M'-yttrium orthotantalate, +2% biaxial strain in the (100) plane, other dimensions held by HSE06+BSE (remark: doubtful: the result may have an error that comes from the set-up or the analysis) => optical gap (lowest bright exciton) 5.138 eV